Simulation summary

Calculations on a Si vacancy with added H near the interface of pseudomorphic Si0.5Ge0.5 on Si(001) (3.4 Å into the Si from interface 1) with HSE06 (remark: one site in one model; not checked against measurements) yield a binding energy (positive if bound) relative to a free H atom (charge +1 before and after) of 3.09 eV, a binding energy (positive if bound) relative to a free H atom (charge 0 before and after) of 3.04 eV, a binding energy (positive if bound) relative to a free H atom (charge -2 before and after) of 2.62 eV, a binding energy (positive if bound) relative to a free H atom (Fermi level at the VBM of Si0.5Ge0.5) of 3.04 eV, a binding energy (positive if bound) relative to a free H atom (Fermi level at mid-gap of Si0.5Ge0.5) of 2.99 eV and a binding energy (positive if bound) relative to a free H atom (Fermi level at the CBM of Si0.5Ge0.5) of 2.62 eV.

Calculations on an S vacancy with added H near the interface of amorphous HfO2 on monolayer MoS2 (1.5 Å into the monolayer MoS2 from interface 1) with HISS (remark: one site in one model; the passivant doesn't stay bonded at the defect; its depth differs with its charge; not checked against measurements) yield a binding energy (positive if bound) relative to a free H atom (charge +1 before and after) of 4.85 eV and a binding energy (positive if bound) relative to a free H atom (Fermi level at the VBM of monolayer MoS2) of 4.85 eV.

Calculations on Fe on Ga's site with added H near the interface of Al2O3 on GaN(0001) (3.4 Å into the GaN from interface 1, the Ga face, (0001), of GaN against Al2O3) with HSE06 (remark: one site in one model; not checked against measurements) yield a binding energy (positive if bound) relative to a free H atom (charge 0 before and after) of 1.85 eV, a binding energy (positive if bound) relative to a free H atom (Fermi level at mid-gap of GaN) of 1.85 eV and a binding energy (positive if bound) relative to a free H atom (Fermi level at the CBM of GaN) of 1.30 eV.

Calculations on regular As-As bond + H, near the Al₂O₃/In₀.₅Ga₀.₅As(001) interface, As-terminated (1.2 Å into the In0.5Ga0.5As from interface 2, the lower As-terminated (001) face of In0.5Ga0.5As against Al2O3) with HSE06 (remark: one site in one model; includes a wider rearrangement of the stack; the passivant doesn't stay bonded at the defect; not checked against measurements) yield a binding energy (positive if bound) relative to a free H atom (charge +1 before and after) of 3.22 eV.

Calculations on H-decorated N_Si near the (001) Si–Si₃N₄ interface (9.0 Å into the Si from interface 2) with HISS (remark: one site in one model; the passivant doesn't stay bonded at the defect; not checked against measurements) yield a binding energy (positive if bound) relative to a free H atom (charge 0 before and after) of 3.08 eV, a binding energy (positive if bound) relative to a free H atom (Fermi level at the VBM of Si) of 2.94 eV, a binding energy (positive if bound) relative to a free H atom (Fermi level at mid-gap of Si) of 3.08 eV and a binding energy (positive if bound) relative to a free H atom (Fermi level at the CBM of Si) of 2.86 eV.

With HISS, we obtain for H-decorated O vacancy near the interface of amorphous SiO₂ on amorphous InGaZnO₄ (5.6 Å into the amorphous SiO2 from interface 1) (remark: one site in one model; a lower state of another sort isn't counted; not checked against measurements) a binding energy (positive if bound) relative to a free H atom (Fermi level at the CBM of amorphous InGaZnO4) of 3.92 eV.

Calculations on a C dangling bond (backed by three Si) with added H near the interface of SiO2 on the polar faces of 4H-SiC (model 4) (0.9 Å into the 4H-SiC from interface 2, the C face, (000-1), of 4H-SiC against SiO2) with r²SCAN (remark: one site in one model; a lower structure may be missing; the same calculation in HSE06 missed its lab check) yield a binding energy (positive if bound) relative to a free H atom (charge 0 before and after) of 4.32 eV, a binding energy (positive if bound) relative to a free H atom (Fermi level at the VBM of 4H-SiC) of 4.32 eV, a binding energy (positive if bound) relative to a free H atom (Fermi level at mid-gap of 4H-SiC) of 4.32 eV and a binding energy (positive if bound) relative to a free H atom (Fermi level at the CBM of 4H-SiC) of 3.04 eV.

Calculations on carbon on the oxygen site with added hydrogen near the interface of a-HfO₂ on a-InGaZnO₄ (6.7 Å into the amorphous InGaZnO4 from interface 1) with HSE06 (remark: one site in one model; a nearby site is lower; a lower state of another sort isn't counted; includes a wider rearrangement of the stack; the passivant doesn't stay bonded at the defect; an unsure charge correction; its depth differs with its charge; not checked against measurements) yield a binding energy (positive if bound) relative to a free H atom (charge +3 before and after) of 4.54 eV.